First-principles data

Within HSE06, CuAg6 in R-3, #148 (remark: doubtful: it includes the strain energy of another functional's geometry) is found to have a ΔEf of 0.0 eV atom⁻¹.
Ir2HfSc2 in P-3m1, #164 was studied in optB88-vdW (remark: doubtful: it includes the strain energy of another functional's geometry), where its ΔEf equals -0.9 eV atom⁻¹.
Ga3InPb2O8 in R-3m, #166 was studied in HSE06, where its ΔEf equals -1.5 eV atom⁻¹.
Zn6IrCaBa in P3m1, #156 was studied in BLYP (remark: doubtful: it includes the strain energy of another functional's geometry), where its ΔEf equals -0.3 eV atom⁻¹.
lanthanum cuprate in Cmce, #64 was studied in r2SCAN, where its ΔEf equals -2.9 eV atom⁻¹.
Within HSE06, HfZr4Zn5 in P4/mmm (remark: doubtful: it includes the strain energy of another functional's geometry) is found to have a ΔEf of -0.3 eV atom⁻¹.
Within LDA, InGeTe3 in P-31m is found to have a ΔEf of -0.2 eV atom⁻¹.
Zn8N4HF3 in C222, #21 was studied in r2SCAN, where its ΔEf equals -0.7 eV atom⁻¹.
Within r2SCAN, Bi4Hf4CdMg3 in Amm2, #38 is found to have a ΔEf of -0.2 eV atom⁻¹.
Within GAM, strontium orthogermanate in P21/c, #14 (remark: doubtful: it includes the strain energy of another functional's geometry) is found to have a ΔEf of -2.3 eV atom⁻¹.
Within PET-OMat-S (machine-learned potential), MnAuCs2Br6 in I4/mmm, #139 is found to have a ΔEf of -1.2 eV atom⁻¹.
Within OFR2, AlPdIrZr in F-43m, #216 is found to have a ΔEf of -0.9 eV atom⁻¹.